Crystal, Space group, Case, Theory, Remark, ω_max(Γ) [cm⁻¹]
Fe₇Ir, P4/mmm, -, GGA-PBEsol, without LO-TO splitting, 316
LaNi₄Ga₂Al, R-3m, -, SevenNet-0 (machine-learned potential), without LO-TO splitting, 361
P₂Se₃, P-3m1, -, vdW-DF3-opt2, without LO-TO splitting, 359
CFN, Imm2, -, rVV10, without LO-TO splitting, 2271
Ca₃SnF₂, Cmcm, -, SevenNet-l3i5 (machine-learned potential), without LO-TO splitting, 304
Pt₂Al, P6₃/mmc, -, GGA-PBEsol, without LO-TO splitting, 331
CdRhTe, F-43m, -, GGA-PBEsol, without LO-TO splitting, 153
Y2Ni3, Cmce, -, GGA-PBEsol, without LO-TO splitting, 281
MgAu2SiS4, I-42m, -, DFT-LDA, without LO-TO splitting, 492
C3H20N4S10, Fmm2, at 1.5 GPa, MACE-MPA-0+D3(BJ) (machine-learned potential), without LO-TO splitting, 3099
LaCuOS, P4/nmm, on the lattice of LaCuOSe, r2SCAN meta-GGA, without LO-TO splitting, 446
SnGeSi₂O₈, P3, -, rigid-ion Morse (force field), without LO-TO splitting, 1071